Calculated properties

ZrTa4W3C8 (space group R3m), -2.4% biaxial strain in the (0001) plane, other dimensions held; DFT (PBEsol); mean density of states in a window of roughly ±0.4 eV centred on E_F 0.356 states/eV per atom; average in-plane stress (σ_xx + σ_yy)/2 (tensile > 0) -20.90 GPa
ordered TaMoS2.5Se1.5 (space group Pm); DFT (PBE) (remark: doubtful); mean density of states in a window of roughly ±0.4 eV centred on E_F 0.455 states/eV per atom